bare Co(0001), surface Co atom (bonded to 9 Co, and to F of the adsorbate; level with the adsorbate-free surface's top heavy atom; one of 6 alike) beside reacted ClF3 (split into Cl (on Co) and 3 × F (on Co)), coverage 1.19 per nm²
functional: r2SCAN ΔSCF on r2SCAN+rVV10 geometries
remark: its lab check passed, but had no case like this; its calibration, in a metal, may not carry over; other products may be lower; about the mean of a spin-split line
binding energy Eb of the cobalt 2p3/2 level with respect to the Fermi energy after calibration to one experimental line: 778.33 eV